{"compound": "Fe2Ir3 (0001) surface", "space_group": "R-3m, no. 166", "method": "RPBE", "adsorption energy of whole O2 in RPBE [eV]": -0.46}
{"compound": "TcIr3", "space_group": "P63/mmc", "system": "(0001) surface", "method": "RPBE", "adsorption energy of whole O2 in RPBE [eV]": -1.18}
{"compound": "Pd8Sn (301) surface", "space_group": "I4/mmm, no. 139", "method": "RPBE", "adsorption energy of whole O2 in RPBE [eV]": -0.25}
{"compound": "Ba2Pt5Ge3 (100) surface", "space_group": "Ibam, no. 72", "method": "RPBE", "adsorption energy of whole O2 in RPBE [eV]": -2.42}